DFT results

We ran r2SCAN on LiYbSb (#62) and found that its bulk resistivity times mean free path along the axis where the product is largest is 179 ×10⁻¹⁶ Ω m².
We ran r2SCAN on YMgPd4Ga2 (#123) and found that its bulk resistivity times mean free path along the axis where the product is largest is 10.9 ×10⁻¹⁶ Ω m².
When CaNi4Ga2 (#136) is calculated with r2SCAN, the bulk resistivity times mean free path along the axis where the product is largest is 20.2 ×10⁻¹⁶ Ω m².
When Sr5ZnIn2 (#55) is calculated with r2SCAN, the bulk resistivity times mean free path along the axis where the product is largest is 173 ×10⁻¹⁶ Ω m².
We ran r2SCAN on Mn2Co4GaSi (#166) and found that its bulk resistivity times mean free path along the axis where the product is largest is 17.2 ×10⁻¹⁶ Ω m² and its transport spin polarization is 86 %.
We ran r2SCAN+rVV10 on AgGaTe2 (#160) and found that its bulk resistivity times mean free path along the axis where the product is largest is 313 ×10⁻¹⁶ Ω m².
When Rh6IrCu (C2/m) is calculated with r2SCAN, the bulk resistivity times mean free path along the axis where the product is largest is 9.14 ×10⁻¹⁶ Ω m².
When Y5MgRh4 (P4/mmm) is calculated with r2SCAN, the bulk resistivity times mean free path along the axis where the product is largest is 22.3 ×10⁻¹⁶ Ω m².
We ran r2SCAN on Zn2MnAl3S8 (#166) and found that its bulk resistivity times mean free path along the axis where the product is largest is 122 ×10⁻¹⁶ Ω m² and its transport spin polarization is 100 %.
We ran r2SCAN on TaNi5Zn4 (#123) and found that its bulk resistivity times mean free path along the axis where the product is largest is 11.0 ×10⁻¹⁶ Ω m².
When HfTaN (#12) is calculated with r2SCAN, the bulk resistivity times mean free path along the axis where the product is largest is 35.4 ×10⁻¹⁶ Ω m².
When LaMnCuGe2 (I-4m2) is calculated with r2SCAN, the bulk resistivity times mean free path along the axis where the product is largest is 23.4 ×10⁻¹⁶ Ω m² and the transport spin polarization is 42 %.